Computed values

- MoScC₂ (space group #194): BLYP mean atomic volume 12 Å^3/atom
- Nb₂Ti₅N₇ (space group #12), +2.25% biaxial strain parallel to (010): PET-OMat-S (machine-learned potential) mean atomic volume 10 Å^3/atom